- wurtzite AlN, O–Ti defect pair (ON–TiAl), charge -1, spin 3/2, about C1 symmetry, nucleus: N with 4 Al at 1.85 to 1.91 Å, 3.51 Å from the atom with the most spin: r2SCAN on HSE06 geometries (remark: in a test radical the isotropic part was over 25% off the all-electron value) isotropic ¹⁴N hyperfine coupling a 14.8 MHz, axial ¹⁴N hyperfine coupling b (A∥ = a + 2b) 1.10 MHz
- hexagonal GaN, B–F defect pair (B$_{Ga}$–F$_{i}$), charge 0, spin 1/2, about Cs symmetry, nucleus: N with 4 Ga at 1.90 to 1.96 Å, 2.63 Å from the atom with the most spin, mean of 2 alike: hybrid DFT (HSE06) isotropic ¹⁴N hyperfine coupling a 7.40 MHz, axial ¹⁴N hyperfine coupling b (A∥ = a + 2b) 1.78 MHz, quadrupole coupling eQVzz/h of ¹⁴N -0.78 MHz, field-gradient asymmetry η 0.11, net spin on the atom (in its Voronoi cell) 0.029 electrons, net s spin on the atom (in its PAW sphere) 0.003 electrons
- c-BN, Co dopant on a B site (CoB), charge 0, spin 1, about Cs symmetry, nucleus: N with 3 B at 1.51 to 1.55 Å and 1 Co at 1.77 Å, 1.77 Å from the atom with the most spin: hybrid DFT (HSE06) isotropic ¹⁴N hyperfine coupling a 0.72 MHz, axial ¹⁴N hyperfine coupling b (A∥ = a + 2b) -1.43 MHz, net spin on the atom (in its Voronoi cell) 0.011 electrons, net p spin on the atom (in its PAW sphere) -0.002 electrons